compound  system  theory  remark  height of the middle anion above the metals' mean at s = 5.31 Å [Å]
In₂S₃ monolayer in the α-In₂Se₃ structural family  at -2% biaxial strain, uniform polarization reversal at fixed lattice, starting with the fourfold metal below and sixfold above, s is the path length over all atoms  r2SCAN+rVV10  not checked against measurements  -0.36